Simulation summary

Task: estimate the DFT (PBEsol) result for BaAu2AlSn (P4/nmm) (P = 1 GPa).
Answer: average DOS within approximately ±0.2 eV of the Fermi level 0.561 states/eV per atom

Task: estimate the PBEsol+DMFT result for Nb3B4 (Immm) (uniaxial strain ∥ [100]: +1.2%).
Answer: maximum dynamically screened moment of a d shell in the paramagnetic state 0.008 μB, largest instantaneous d-shell moment m_inst 1.683 μB and quasiparticle mass enhancement 1/Z 1.065